Computed values

| Crystal | Space group | Case | Method | Remark | Result |
|---|---|---|---|---|---|
| the reaction WOF4* → WF4* + O* on Si-terminated tetragonal WSi2(112) | - | - | harmonic transition-state theory on rev-vdW-DF2 | this method missed its lab check on barriers; the surface itself rearranges; a lower path, on which other bonds change too, may exist; only an estimate, as no saddle converged | log10 of the backward rate constant in s⁻¹ (300 °C, per site at unit coverages) -4.4 |
| monoclinic hafnium oxide | #14 | complex formed by zirconium at the hafnium position and hydrogen at an interstitial site (Zr_{Hf}–H_{i}), charge -1, C1 symmetry, local vibrational mode: the 2nd highest of 3 | r²SCAN | - | harmonic wavenumber 1398 cm-1; harmonic wavenumber (D in place of the defect's H) 1002 cm-1 |
| intermetallic Y2Au2Sn | #136 | DFT-r2SCAN optimised crystal structure | PBEsol | - | ballistic conductance per area (across the (001) plane) 0.388 ×10¹⁵ S/m²; ballistic conductance per area (across the (100) plane) 0.211 ×10¹⁵ S/m²; ballistic conductance per area (across the (110) plane) 0.210 ×10¹⁵ S/m²; ballistic conductance per area (across the (101) plane) 0.336 ×10¹⁵ S/m²; ballistic conductance per area (across the (111) plane) 0.310 ×10¹⁵ S/m² |
| EtOH adsorbed on bare Ge(100), with buckled dimers (p(2×2)) | - | undissociated, 0.78 molecules/nm² | r²SCAN+rVV10 | - | net Bader charge on the adsorbate 0.05 e; vacuum level shift on adsorption -0.61 eV |